## BaHfSn₂O₇ [#5]
DFT (PBEsol) results
electron band mass: 0.38 m_e

## Hf₄FePt (101) surface [#124], 6.3-Å-thick slab
r²SCAN+rVV10 results
electron work function: 3.98 eV

## Ti₃Ga (100) surface [#59], 9.2-Å-thick slab
DFT (PBEsol) results
surface energy γ: 2.06 J m-2

## MgZrPd₂ (110) surface [#123], 9.1-Å-thick slab
DFT (LDA) results
remark: doubtful: it includes the strain energy of another functional's geometry
surface energy γ: 1.44 J m-2

## Pb₄SnS₂Se₃ (010) surface [#8], 4.2-Å-thick slab
r²SCAN+rVV10+SOC results
remark: doubtful: it includes the strain energy of another functional's geometry
surface energy γ: 0.29 J m-2

## SrCd2Ge2 [I4/mmm], (100) surface, 8.9 Å film
DFT (r2SCAN) results
computed bandgap: 0.00 eV

## Co₄Hf₂Si₃Ge [#38]
DFT (r2SCAN) results
mass density: 9.334 g cm⁻³
average distance from each atom to its closest neighbor: 2.345 Å
lattice constant a: 5.260 Å
b: 5.259 Å
c: 9.641 Å
average distance between Si and its 5 nearest neighbours: 2.242 Å

## La₅Cu₄Zn (101) surface [#123], 14.1-Å-thick slab
r²SCAN+rVV10 results
surface energy γ: 1.18 J m-2